First-principles data

Q: What does DFT (r2SCAN) give for Sr<sub>3</sub>CuIrO<sub>6</sub> in C2/c?
A: The elastic constant (C44) is 53.8 GPa, the elastic constant (C55) is 72.4 GPa, the elastic constant (C66) is 50.0 GPa, the elastic constant (C15) is 8.3 GPa, the elastic constant (C25) is -2.9 GPa and the elastic constant (C35) is -8.7 GPa.

Q: What does r2SCAN+rVV10 give for SnNb<sub>4</sub>Se<sub>8</sub> in C2/m?
A: The states at Fermi level with spin-orbit coupling is 0.48 per eV per atom.